DFT results

Compound	Symmetry	System	Method	Remark	Result
SrMg2InGe	I4mm	-	DFT-r2SCAN	-	ΔHf -0.5 eV per atom
orthorhombic Sr₂IrAuIn₄	Amm2	neutral In-on-Au antisite defect, 32-atom host supercell, chemical potentials taken from the elemental phases	DFT-HSE06	doubtful: it includes the strain energy of another functional's geometry	formation energy E_f 0.9 eV
trigonal Ba₂SeH₂	P-3m1	(10-11) facet, slab thickness = 17.3 Å	SCAN+rVV10	-	calculated bandgap 2.4 eV
hexagonal Ta₄ZnC₂P	P-6m2	Ga substituting for Zn, 1 of 4 replaced	DFT-PBEsol	-	N(E) within ~0.4 eV of EF 0.325 states/eV per atom
tetragonal TaNb₂O₆	P4₂/mnm	-	DFT-PBEsol	-	N(E) within ~0.4 eV of EF 0.338 states/eV per atom
RbHS	Cmcm	neutral H interstitial, 24-atom cell, from the pure elements	DFT-r2SCAN	-	formation energy E_f 1.8 eV
orthorhombic TiV₂Mn	Immm	-	DFT-PBEsol	-	bulk modulus K 197 GPa
monoclinic HfTiSi₂O₈	Pm	S substituting for O (site 8 of 8), 1 of 32 replaced	DFT-HSE06	-	calculated largest Eg near the Fermi energy 3.469 eV; calculated electronic gap between occupied and empty levels 3.469 eV
monoclinic Ba₃MoO₆	C2/m	(010) facet, slab thickness = 6.0 Å	BEEF-vdW	doubtful: it includes the strain energy of another functional's geometry	specific surface energy 0.5 J m-2
tetragonal CdCr₂S₄	I4₁/amd	Al substituting for Cd, 1 of 4 replaced	DFT (LDA)	doubtful: the moment doesn't fit the electron count, so bands are partly filled on this k-mesh	total magnetic moment per cell 24.28 μB; highest spin moment of any atom 3.271 μB
alpha-MoB₂	-	Zr substituting for Mo, 1 of 18 replaced	DFT-PBEsol	-	N(E) within ~0.4 eV of EF 0.474 states/eV per atom
trigonal CaAcOsO₆	P312	S substituting for O, 1 of 18 replaced	DFT-r2SCAN	-	a 5.542 angstrom; c-axis length 5.222 angstrom; mean nearest-neighbor distance dNN of the dopant site 2.330 angstrom; volumetric strain based on volume per atom 1.539 %
TiTa2Nb6	C2/m	-	DFT-r2SCAN	-	volume per atom 18 Å³/atom
monoclinic Cd₂Hg₃Zn₂Te₇	Cm	neutral Te vacancy (site 2 of 7), 42-atom host supercell, chemical potentials taken from the elemental phases	AM05	doubtful: it includes the strain energy of another functional's geometry	formation energy E_f 2.4 eV
tetragonal Zr₂TiGa₂	P4/mbm	(101) facet, slab thickness = 6.6 Å	PBEsol+DMFT	-	calculated bandgap 0.0 eV
rhombohedral SrPd₂Bi	R-3m	Mg substituting for Bi, 1 of 8 replaced	DFT-HSE06	-	ΔE_sub 0.3 eV